Formula, Symmetry, Case, Method, Remark, Magnetic moment per atom [μB/atom]
AlVO3(100) slab, "P2_1/m, No. 11", 9.8 Å slab, PBEsol+U, not the ground state, 0.4
MnAl (manganese aluminum), "P4/mmm, No. 123", "(101)-oriented surface, 6.4 Å slab", HISS, -, 1.9
In2CoSc3(110) slab, "P4/mmm, No. 123", 6.7 Å slab, r2SCAN+rVV10, -, 0.1
Fe3Cr5(010) slab, "Cmmm, No. 65", 3.9 Å slab, EV93, "doubtful: the cells may be in different spin or electronic states, so their differences needn't come from the stated change", 1.0
CmCl3, P63/m, "(0001) surface, 6.2 Å film", HSE, -, 1.8
NiSr2O3Cl, -, "film with its surfaces parallel to the (100) planes, thickness ≈ 8 Å, V substituted for the outermost Ni", HSE, -, 0.2
GdCoBC, Cc, -, GGA-PBEsol, -, 1.7
FeMn3(100) slab, "I4/mmm, No. 139", 3.5 Å slab, GGA-PBEsol, doubtful, 2.4
In2VO5, Cmcm, -, GGA-PBEsol, -, 0.1
CuNiCo6Al4, I4/mmm, -, optB86b-vdW, -, 0.2
RuCo2Cu, I-4m2, -, rev-vdW-DF2, -, 1.1
NdNaSe2, "R-3m, No. 166", -, PBEsol+SOC, -, 0.7
Sn4MnTe5(110) slab, "I4, No. 79", 20.7 Å slab, r2SCAN+rVV10, not the ground state, 0.5
CsRbCdNiF6, F-43m, -, B1WC, not the ground state, 0.2
RuSr2LiO6(100) slab, "I4/m, No. 87", 10.9 Å slab, r²SCAN, -, 0.1
Ag2RhF8(100) slab, "C2/m, No. 12", 14.5 Å slab, HSE, "doubtful: the cells may be in different spin or electronic states, so their differences needn't come from the stated change", 0.2
Zn2Co5Mn(100) slab, "I4/mmm, No. 139", 4.0 Å slab, r²SCAN, -, 1.6
Al3CuCo(11-20) slab, "R3m, No. 160", 4.1 Å slab, HSE, -, 0.4
PdNi4Ir4, "I4/mmm, No. 139", -, r2SCAN+rVV10, -, 0.6
Fe2ErB2, "I4/mmm, No. 139", -, HSE, -, 1.1
Al6Ni3PtCo2(100) slab, "P2/m, No. 10", 6.1 Å slab, HSE, -, 0.2
NiPdCo(100) slab, "C2/m, No. 12", 21.3 Å slab, HISS, -, 1.1
PdNi4, -, "(110) film, about 8 Å thick ({210} on the underlying cubic axes), with Fe for the outermost Ni", LDA, -, 1.1
Fe3Ta2La(110) slab, "P4/mmm, No. 123", 4.3 Å slab, r2SCAN+rVV10, -, 0.5
VOF (vanadium(III) oxyfluoride), "Pnma, No. 62", "(100)-oriented surface, 10.5 Å slab", HISS, -, 0.7
Al2Co3Ti(110) slab, "P4/mmm, No. 123", 4.1 Å slab, LDA, -, 0.0
PuCl3 (plutonium(III) chloride), "P6_3/m, No. 176", "(0001)-oriented surface, 6.2 Å slab", LDA+U, -, 1.2
Rb2MoCl4Br2, I4/mmm, -, HSE, -, 0.2
PtVSe3Te, "Pm, No. 6", -, r²SCAN, -, 0.2
Zn8Pt2Mn, "Immm, No. 71", -, r2SCAN+rVV10, not the ground state, 0.3
Fe4Mo(101) slab, "I4/mmm, No. 139", 8.4 Å slab, r²SCAN, doubtful, 2.1
Pd8Fe2Sb(100) slab, "C2/m, No. 12", 6.7 Å slab, GGA-PBEsol, -, 0.8